First-principles data

[hybrid DFT (HSE06)] CrGe2F6 in P-1, neutral V(F) (site 2 of 3), 36 atoms/cell: calculated widest gap near the Fermi level = 2.055 eV, calculated gap between filled and empty levels = 2.055 eV, net spin moment of the cell = 15 μB, largest spin moment on one atom = 3.353 μB
[hybrid DFT (HSE06)] (11-20) IrAg2CuAl4 surface in P3m1, film thickness 4.2 Å (remark: doubtful: it includes the strain energy of another functional's geometry): surface energy = 1.23 J/m²